Ag on Ga in CHA-type silica with 0 Ge by the DFT code (rVV10) => CO binding strength 110 kJ mol⁻¹, CO₂ binding strength 39.2 kJ mol⁻¹, theoretical density 1.77 g/cm³, D_f 3.1 angstrom